Simulation summary

| compound | space group | system | functional | density of states within about 0.2 eV of the Fermi energy [states/eV per atom] | mean Fermi velocity ⟨v<sub>F</sub>⟩ [10⁵ m/s] | direction-averaged Drude plasma frequency [eV] | ⟨ρλ⟩ (orientational average) [10⁻¹⁶ Ω m²] |
|---|---|---|---|---|---|---|---|
| RuPdAlGa | Pmmm | in the RuPdZnGa lattice | DFT-r2SCAN | 0.270 | 5.866 | 4.930 | 17.29 |